DFT results

| compound | space group | system | method | remark | result | observed |
|---|---|---|---|---|---|---|
| Pd3Au2Al | Cmmm | -1% biaxial strain in the (001) plane | PBEsol | - | density of states within about 0.4 eV of the Fermi level 0.309 states/eV per atom; energy relative to the unstrained cell 0.921 meV/atom; mean in-plane stress, positive in tension -0.952 GPa | - |
| trigonal TiNb₃Pd₁₂ | P-3m1, no. 164 | - | HSE03 | - | density of states within about 0.4 eV of the Fermi level 0.677 states/eV per atom | - |
| cubic BiTe (bismuth monotelluride) | F-43m, no. 216 | - | r2SCAN+D3(BJ) | - | density of states within about 0.4 eV of the Fermi level 0.817 states/eV per atom | - |
| tetragonal La₅Cd₂Sn | I4/mcm, no. 140 | -1.2% biaxial strain in the (001) plane | mBEEF | - | density of states within about 0.4 eV of the Fermi level 1.215 states/eV per atom | - |
| trigonal As₄SeS | P-3m1, no. 164 | - | rVV10 | - | density of states within about 0.4 eV of the Fermi level 0.455 states/eV per atom | - |
| hexagonal NbO₂ (niobium dioxide) | P6₃/mmc, no. 194 | - | r2SCAN+D3(BJ) | - | density of states within about 0.4 eV of the Fermi level 0.661 states/eV per atom | - |
| V2MoWS8 | Pmm2 | - | HSE06+D3(BJ) | - | density of states within about 0.4 eV of the Fermi level 0.304 states/eV per atom | - |
| orthorhombic Ca₈Zn₆AlCd | Cmmm, no. 65 | - | BEEF-vdW | - | density of states within about 0.4 eV of the Fermi level 0.670 states/eV per atom | - |
| trigonal Mo₃TaSe₈ | P-3m1, no. 164 | - | rev-vdW-DF2 | - | density of states within about 0.4 eV of the Fermi level 0.489 states/eV per atom | - |
| monoclinic AuZn₅ | P2₁/m, no. 11 | - | r²SCAN | - | density of states within about 0.4 eV of the Fermi level 0.249 states/eV per atom | - |
| orthorhombic Pt₂CoPdNi₄Si₄ | Amm2, no. 38 | -1% biaxial strain in the (001) plane | SOGGA11 | - | density of states within about 0.4 eV of the Fermi level 0.418 states/eV per atom; energy relative to the unstrained cell 2.421 meV/atom; mean in-plane stress, positive in tension -2.790 GPa | - |
| Cu3Au-type PuPd₃ | - | - | LDA (VWN) | not the ground state | density of states within about 0.4 eV of the Fermi level 2.157 states/eV per atom; largest spin moment on one atom 4.549 μB | ordered moment 0.8 μB (for Pu) |
| tetragonal Co₉ZnGa₂ | P4/mmm, no. 123 | -3% biaxial strain in the (001) plane | r²SCAN | - | density of states within about 0.4 eV of the Fermi level 0.995 states/eV per atom; spin polarisation near the Fermi level -73.78 %; largest spin moment on one atom 1.790 μB | - |
| monoclinic TiWNi₂Si₂ | P2₁/m, no. 11 | - | LAK | - | density of states within about 0.4 eV of the Fermi level 0.580 states/eV per atom | - |
| FeCu3F7 | Cmmm | - | AM05 | doubtful: the cells may be in different spin or electronic states, so their differences needn't come from the stated change | density of states within about 0.4 eV of the Fermi level 0.971 states/eV per atom; spin polarisation near the Fermi level -28.77 %; largest spin moment on one atom 4.013 μB | - |
| monoclinic Nb₄Se₃S₅ | Cm, no. 8 | Cm order with 58% unlike pairs | HISS | - | density of states within about 0.4 eV of the Fermi level 0.412 states/eV per atom | - |